TiNbO4 (space group I-4m2, #119); HSEsol; largest atomic spin magnetic moment 0.469 μB